DFT results

Sc$_{4}$RhIr$_{2}$Ga (R-3m, #166) | DFT (r2SCAN) | bulk modulus 145 GPa